With HSE06 hybrid DFT, we obtain for monoclinic Al4GaP2Sb3 (space group Cm) a smallest interatomic separation of 2.381 Å. Calculations on monoclinic AgBi2F8 (space group C2/m) with DFT (PBEsol) yield a smallest interatomic separation of 2.171 Å. Calculations on monoclinic Nb4W3 (space group Cm) with r2SCAN meta-GGA yield a smallest interatomic separation of 2.745 Å. With HSE06 hybrid DFT, we obtain for monoclinic F3InMn (space group C2/m) (remark: not the ground state) a smallest interatomic separation of 2.034 Å. With HSE06 hybrid DFT, we obtain for GaAlP2 (space group P2/m) a smallest interatomic separation of 2.205 Å. With HSE06 hybrid DFT, we obtain for monoclinic ScSe2 (space group C2/m) a smallest interatomic separation of 2.367 Å. Calculations on monoclinic BMg2 (space group C2/m) with r2SCAN meta-GGA yield a smallest interatomic separation of 1.819 Å. Calculations on monoclinic MgPb4S4Se (space group C2/m) with HSE06 hybrid DFT yield a smallest interatomic separation of 2.606 Å. Calculations on monoclinic GeRhSc2Si (space group C2/m) with r2SCAN meta-GGA yield a smallest interatomic separation of 2.354 Å. Calculations on monoclinic Ge3MoSiW (space group Cm) with r2SCAN meta-GGA yield a smallest interatomic separation of 2.610 Å. With r2SCAN meta-GGA, we obtain for monoclinic Br5ClLa4 (space group C2/m) a smallest interatomic separation of 2.794 Å. With HSE06 hybrid DFT, we obtain for the (001) surface of Cr2TeO6 (space group P42/mnm) (9.1 Å film) (remark: doubtful: the cell's symmetry or starting geometry may have kept it from a lower structure) a smallest interatomic separation of 1.577 Å. Calculations on tetragonal Ca5In4Zn(110) (space group P4/mmm) (10.7-Å-thick slab) with r2SCAN meta-GGA yield a smallest interatomic separation of 3.040 Å. Calculations on cubic EuGePt(001) (space group P2_13) (9.7-Å-thick slab) with DFT (PBEsol) yield a smallest interatomic separation of 2.381 Å. With DFT (PBEsol), we obtain for tetragonal AgAl4Cu2(100) (space group I4mm) (4.1-Å-thick slab) a smallest interatomic separation of 2.362 Å. With DFT (PBEsol), we obtain for RbO8 (space group C2/m) a smallest interatomic separation of 1.224 Å.